DFT results

According to HSE06 on r²SCAN geometries, an In atom (bonded to 5 O at 2.03 to 2.27 Å) in amorphous InGaZnO4 generated with a cooling rate of 3 K/ps (defect-free, melt-quenched sample 5) (remark: such values missed their lab check, which had only other elements; a learned potential made the glass) has an indium-115 quadrupolar coupling C_Q of 164 MHz.